DFT results

At the r2SCAN+SOC level, Hf₄Bi₇Sb in I4̄2m, tetragonal shows a ΔH_mix relative to HfSb₂ (P4/nmm) and HfBi₂ (P4/nmm) of -3.733 meV per atom.